| Compound | Symmetry | measured | Method | Result |
|---|---|---|---|---|
| B₂TeO₅ | C2 | - | DFT (r2SCAN) | mass density 3.84 g/cc; cohesion energy 5.56 eV per atom |
| MnTi₃N₄ | Pm3̄m | - | DFT (r2SCAN) | mass density 5.60 g/cc; signed distance to the hull of all other phases (positive above) -3 meV atom⁻¹; cohesion energy 6.16 eV per atom; N(EF) 0.38 per eV per atom |
| Co₂HfSi | Fm3̄m | - | DFT (PBE) | mass density 10.18 g/cc; signed distance to the hull of all other phases (positive above) 155 meV atom⁻¹; cohesion energy 5.80 eV per atom; N(EF) 0.21 per eV per atom |
| PbSe | I4/m | PbSe (Fm-3m): density = 8.1 g/cm³ (300 K), cohesive energy = 523 kJ/mol, or 2.71 eV per atom (heats of formation) | DFT (r2SCAN) | mass density 6.90 g/cc; signed distance to the hull of all other phases (positive above) 110 meV atom⁻¹; cohesion energy 3.24 eV per atom |
| La₂Cu₂Br | R3̄m | - | DFT (PBE) | mass density 6.11 g/cc; signed distance to the hull of all other phases (positive above) -13 meV atom⁻¹; cohesion energy 4.08 eV per atom; N(EF) 0.83 per eV per atom |
| TaI₄Br | Pmmn | - | r2SCAN+D4 | mass density 4.62 g/cc; signed distance to the hull of all other phases (positive above) 57 meV atom⁻¹ |
| Li₂ZrV₂O₅ | C2/m | - | DFT (r2SCAN) | mass density 4.96 g/cc; signed distance to the hull of all other phases (positive above) 23 meV atom⁻¹; cohesion energy 5.94 eV per atom |
| UO₃ | Pnma | UO3 (ϑ, hexagonal): density = 7.37 g/cm³ (X-ray density, X-ray diffraction) | DFT (r2SCAN) | mass density 6.54 g/cc; cohesion energy 6.73 eV per atom |
| LuCo₂Be₂ | I4/mmm | - | DFT (PBE) | mass density 8.20 g/cc; signed distance to the hull of all other phases (positive above) 28 meV atom⁻¹; cohesion energy 4.57 eV per atom; N(EF) 0.39 per eV per atom |
| Sr₄FeO₅ | Pmmn | - | r2SCAN+U | mass density 5.03 g/cc |
| LiLuSe₂ | R3̄m | - | r2SCAN+rVV10 | mass density 6.48 g/cc; signed distance to the hull of all other phases (positive above) -69 meV atom⁻¹; cohesion energy 4.81 eV per atom |
| Sr(OH)₂·H₂O | Imm2 | - | r2SCAN+rVV10 | mass density 3.23 g/cc |
| LuPdP | P-62m | - | DFT (r2SCAN) | mass density 10.13 g/cc; signed distance to the hull of all other phases (positive above) 19 meV atom⁻¹; cohesion energy 5.26 eV per atom; N(EF) 0.10 per eV per atom |
| UNCl | R3̄m | - | r2SCAN+rVV10 | mass density 8.00 g/cc; signed distance to the hull of all other phases (positive above) 38 meV atom⁻¹; cohesion energy 6.07 eV per atom |
| cristobalite-like GeSe2 | I-42d | GeSe2 (amorphous): density = 4.22 g/cm³; GeSe2 (phase not stated): cohesive energy = 3.14 eV per atom (heats of formation) | r2SCAN+rVV10 | mass density 4.73 g/cc; signed distance to the hull of all other phases (positive above) -34 meV atom⁻¹; cohesion energy 3.46 eV per atom |
| W6Co6As | R-3m | - | DFT (r2SCAN) | mass density 15.39 g/cc; signed distance to the hull of all other phases (positive above) 75 meV atom⁻¹; cohesion energy 6.04 eV per atom; N(EF) 0.46 per eV per atom |